First-principles data

| compound | symmetry | case | functional | remark | result |
|---|---|---|---|---|---|
| Ag5Al3 | P-4m2, tetragonal | neutral interstitial B (B_i), 32-atom cell | OFR2 | - | electronic density of states near the Fermi level (within about 0.4 eV) 0.294 states/eV per atom |
| ordered Sc2LiAl0.5Ga1.5 | Amm2, orthorhombic | - | r²SCAN+rVV10 | - | electronic density of states near the Fermi level (within about 0.4 eV) 0.680 states/eV per atom; alloy formation enthalpy from the P4/mbm parent compounds Sc2LiGa2 and Sc2LiAl2 1.200 meV atom⁻¹ |
| Al3N2As | P3m1 | - | r²SCAN+SOC | - | electronic density of states near the Fermi level (within about 0.4 eV) 0.093 states/eV per atom |
| Ba3In2Ge4 | C2/m, monoclinic | - | DFT-r2SCAN | - | electronic density of states near the Fermi level (within about 0.4 eV) 0.169 states/eV per atom |
| GaAl6P3As4 | P-1, triclinic | neutral P antisite on the As site (PAs) (next to 5 Al and 1 Ga), 28-atom cell | DFT-r2SCAN | - | electronic density of states near the Fermi level (within about 0.4 eV) 0.326 states/eV per atom |
| Ba2Ag4BiAs3 | P-4m2, tetragonal | neutral Ag antisite on the As site (AgAs) (4-fold site), 30-atom cell | HSEsol | - | electronic density of states near the Fermi level (within about 0.4 eV) 0.232 states/eV per atom |
| AuSeO4 | I-4 | - | BLYP | doubtful: the average over energy may be far from the value at the Fermi level itself, and can even change the other way | electronic density of states near the Fermi level (within about 0.4 eV) 0.465 states/eV per atom |
| SrMgZn2Ge2 | P-3m1 | - | DFT-HSE06 | - | electronic density of states near the Fermi level (within about 0.4 eV) 0.138 states/eV per atom |
| YRhAuAg | Pmmm, orthorhombic | Li-on-Ag substitution (LiAg), 1 in 8 | r²SCAN+SOC | doubtful | electronic density of states near the Fermi level (within about 0.4 eV) 0.205 states/eV per atom |
| HfNb2AlC2 | P6_3/mmc, hexagonal | - | rVV10 | - | electronic density of states near the Fermi level (within about 0.4 eV) 0.307 states/eV per atom |
| Ta3Si2 | P4/mbm | - | WC | - | electronic density of states near the Fermi level (within about 0.4 eV) 0.534 states/eV per atom |
| WAl12 | Im-3, cubic | - | DFT-HSE06 | - | electronic density of states near the Fermi level (within about 0.4 eV) 0.268 states/eV per atom |
| BaCo2P2O8 | R-3, rhombohedral | neutral Co-site vacancy (VCo), 52-atom cell | DFT-PBEsol | - | electronic density of states near the Fermi level (within about 0.4 eV) 0.319 states/eV per atom; DOS spin polarization near EF -97.19 %; cell spin magnetic moment 23 Bohr magnetons; largest local magnetic moment (spin contribution) 2.720 Bohr magnetons |
| Ir3PtGe4 | Pm, monoclinic | Sb-on-Ge substitution (SbGe) (next to 4 Ir and 2 Pt), 1 in 16 | vdW-DF-cx | - | electronic density of states near the Fermi level (within about 0.4 eV) 0.313 states/eV per atom |
| Hf5Pd3 | P4/mmm, tetragonal | Ni-on-Pd substitution (NiPd) (site 1 of 2), 1 in 12 | DFT-PBEsol | - | electronic density of states near the Fermi level (within about 0.4 eV) 0.792 states/eV per atom |
| copper germanium telluride | Cm, monoclinic | Si-on-Te substitution (SiTe) (next to 2 Cu and 2 Ge), 1 in 15 | DFT (LDA) | - | electronic density of states near the Fermi level (within about 0.4 eV) 0.300 states/eV per atom |
| Mo15Co | Pm-3m, cubic | neutral Co antisite on the Mo site (CoMo) (site 1 of 4), 32-atom cell | DFT-r2SCAN | - | electronic density of states near the Fermi level (within about 0.4 eV) 0.668 states/eV per atom; DOS spin polarization near EF 7.64 %; cell spin magnetic moment 7.194 Bohr magnetons; largest local magnetic moment (spin contribution) 1.867 Bohr magnetons |
| ZrFe6P4 | P-6m2, hexagonal | neutral Fe antisite on the P site (FeP) (9-fold site), 33-atom cell | MS0 | - | electronic density of states near the Fermi level (within about 0.4 eV) 0.472 states/eV per atom |
| LaCu2Au | Cmcm, orthorhombic | - | r²SCAN+SOC | - | electronic density of states near the Fermi level (within about 0.4 eV) 0.515 states/eV per atom; alloy formation enthalpy from the P63/mmc parent compounds LaAu3 and LaCu3 -43.48 meV atom⁻¹ |
| MgSc4Zr | P4/mmm | - | DFT-HSE06 | - | electronic density of states near the Fermi level (within about 0.4 eV) 1.063 states/eV per atom |
| ordered AgSn1.5Ge0.5Te3 | P-1, triclinic | - | DFT-HSE06 | - | electronic density of states near the Fermi level (within about 0.4 eV) 0.294 states/eV per atom |
| Ca2RhAl3 | P63/mmc | - | DFT-r2SCAN | - | electronic density of states near the Fermi level (within about 0.4 eV) 0.474 states/eV per atom |
| 1T-vanadium diselenide | P-3m1, trigonal | - | rVV10 | - | electronic density of states near the Fermi level (within about 0.4 eV) 0.710 states/eV per atom; DOS spin polarization near EF 27.02 %; largest local magnetic moment (spin contribution) 0.832 Bohr magnetons |
| NbPtSi | Pnma, orthorhombic | - | optB88-vdW | - | electronic density of states near the Fermi level (within about 0.4 eV) 0.574 states/eV per atom |
| Au2AgIn2 | Pmmn, orthorhombic | neutral In-site vacancy (VIn) (10-fold site), 30-atom cell | vdW-DF-cx | - | electronic density of states near the Fermi level (within about 0.4 eV) 0.335 states/eV per atom |
| HfNbMo2N4 | P3m1 | neutral Mo vacancy (site 1 of 2), 32-atom cell | DFT-PBEsol | - | electronic density of states near the Fermi level (within about 0.4 eV) 0.417 states/eV per atom |
| MnPt5 | C2/m, monoclinic | neutral Mn antisite on the Pt site (MnPt) (site 3 of 3), 36-atom cell | DFT (LDA) | - | electronic density of states near the Fermi level (within about 0.4 eV) 1.039 states/eV per atom; DOS spin polarization near EF 4.19 %; cell spin magnetic moment 3.772 Bohr magnetons; largest local magnetic moment (spin contribution) 3.520 Bohr magnetons |
| Hf3Zr3CN3 | P1 | neutral Hf vacancy (site 3 of 3), 30-atom cell | optB88-vdW | - | electronic density of states near the Fermi level (within about 0.4 eV) 0.502 states/eV per atom |
| FeCo3 | I4/mmm | neutral Fe vacancy, 32-atom cell | DFT-PBEsol | - | electronic density of states near the Fermi level (within about 0.4 eV) 1.201 states/eV per atom; DOS spin polarization near EF -45.69 %; cell spin magnetic moment 56.5 Bohr magnetons; largest local magnetic moment (spin contribution) 2.584 Bohr magnetons |
| molybdenum phosphide | P3m1, trigonal | F-on-P substitution (FP), 1 in 18 | r²SCAN+D3(BJ)-ATM | - | electronic density of states near the Fermi level (within about 0.4 eV) 0.442 states/eV per atom |
| Sr2Ni3AuSb4 | C222 | - | optB88-vdW | - | electronic density of states near the Fermi level (within about 0.4 eV) 0.510 states/eV per atom |
| Ga3NAsSb | Cm | - | DFT-HSE06 | - | electronic density of states near the Fermi level (within about 0.4 eV) 0.065 states/eV per atom |